HSE predicts that Ta4CrMo5C4N6 in P3m1 (far pair) (remark: doubtful: it includes the strain energy of another functional's geometry) has a pair interaction energy E_int (negative values indicate attraction) of 0.207 eV.
r²SCAN predicts that LuCa₅Sr₃As₆ in #157 (middle dopant pair) has a pair interaction energy E_int (negative values indicate attraction) of 0.097 eV.
HSE predicts that Ga₁₀Zn₂In₃P₁₅ in #1 (well-separated dopants) (remark: doubtful: it includes the strain energy of another functional's geometry) has a pair interaction energy E_int (negative values indicate attraction) of -0.025 eV.
GGA-PBEsol gives In₈PCAs₆ in #38 (middle dopant pair) (remark: doubtful: the reference from which the result counts may be unsound) a pair interaction energy E_int (negative values indicate attraction) of -0.099 eV.
r²SCAN predicts that FeNb₈S₉ in #160 (well-separated dopants) (remark: doubtful: the cells may be in different spin or electronic states, so their differences needn't come from the stated change) has a pair interaction energy E_int (negative values indicate attraction) of -0.680 eV.
HSE predicts that Zr₁₅C₁₀N₂O₃ in #2 (well-separated dopants) (remark: doubtful: it includes the strain energy of another functional's geometry) has a pair interaction energy E_int (negative values indicate attraction) of -0.054 eV.
HSEsol gives SnTi₁₇ in #191 (two solute atoms near each other) (remark: doubtful: it includes the strain energy of another functional's geometry) a pair interaction energy E_int (negative values indicate attraction) of 0.731 eV.
MS0 predicts that Cu₂BaRb₉Sb₄ in #1 (middle dopant pair) (remark: doubtful: it includes the strain energy of another functional's geometry) has a pair interaction energy E_int (negative values indicate attraction) of -0.885 eV.
HISS gives Ag₁₀Pd₇Cu in #1 (well-separated dopants) (remark: doubtful: it includes the strain energy of another functional's geometry) a pair interaction energy E_int (negative values indicate attraction) of 0.124 eV.
HSE predicts that Sn₂Hg₂Ag₄S₅ClSe₂ in #1 (middle dopant pair) (remark: doubtful: it includes the strain energy of another functional's geometry) has a pair interaction energy E_int (negative values indicate attraction) of -1.115 eV.
r²SCAN+SOC gives Ge₇SbSi₁₆ in #12 (two solute atoms near each other) (remark: doubtful: it includes the strain energy of another functional's geometry) a pair interaction energy E_int (negative values indicate attraction) of 0.229 eV.
r²SCAN gives Zn10S2TeSe7 in C2 (middle pair) (remark: doubtful: the cell, or its vacuum, may be too small for this result) a pair interaction energy E_int (negative values indicate attraction) of -0.022 eV.
rVV10 predicts that Hg₅NaS₆ in #1 (two solute atoms near each other) has a pair interaction energy E_int (negative values indicate attraction) of -0.009 eV.
GGA-PBEsol gives ReGe₅N₆O₃ in #1 (two solute atoms near each other) a pair interaction energy E_int (negative values indicate attraction) of -1.458 eV.
GFN1-xTB (tight binding) gives AlGe₉Si₂ in #2 (well-separated dopants) a pair interaction energy E_int (negative values indicate attraction) of 0.092 eV.
PET-OMAD-S (machine-learned potential) predicts that Zr10Ti2PdIn3 in Pmm2 (far pair) has a pair interaction energy E_int (negative values indicate attraction) of -0.153 eV.
HSE03 predicts that Mn6Al11Tl in C2/m (close pair) (remark: not the ground state; doubtful: it includes the strain energy of another functional's geometry) has a pair interaction energy E_int (negative values indicate attraction) of -0.275 eV.
MACE-MPA-0 (machine-learned potential) predicts that Ga₁₂K₁₁CsH₁₂ in #12 (two solute atoms near each other) has a pair interaction energy E_int (negative values indicate attraction) of -0.011 eV.
rMS-RPBEl gives As₁₄In₂Te₁₉ in #1 (middle dopant pair) (remark: doubtful: it includes the strain energy of another functional's geometry) a pair interaction energy E_int (negative values indicate attraction) of -0.254 eV.
HSE gives BiTi₅Mg₃O₁₅ in #1 (middle dopant pair) (remark: doubtful: the cell, or its vacuum, may be too small for this result) a pair interaction energy E_int (negative values indicate attraction) of -0.505 eV.
HSE gives Sn₁₆Ga₂Ag₉ in #8 (two solute atoms near each other) (remark: doubtful: it includes the strain energy of another functional's geometry) a pair interaction energy E_int (negative values indicate attraction) of -0.052 eV.
optB86b-vdW gives Sn₂Ge₂AsO₇ in #8 (middle dopant pair) (remark: doubtful: it includes the strain energy of another functional's geometry) a pair interaction energy E_int (negative values indicate attraction) of -2.185 eV.
HSE gives Al₈IrCu₇O₁₆ in #12 (two solute atoms near each other) (remark: doubtful: it includes the strain energy of another functional's geometry) a pair interaction energy E_int (negative values indicate attraction) of -1.772 eV.
vdW-DF gives Cd₈LuS₉ in #8 (two solute atoms near each other) (remark: doubtful: it includes the strain energy of another functional's geometry) a pair interaction energy E_int (negative values indicate attraction) of 0.458 eV.